First-principles data

- gallium monophosphide, C_i migration, q = +2: RPA+ on r2SCAN's orbitals (remark: r2SCAN's gap at that k-point is only 0.47 eV in one structure, and the RPA is unsure at small gaps) migration energy for three-dimensional diffusion 1.13 eV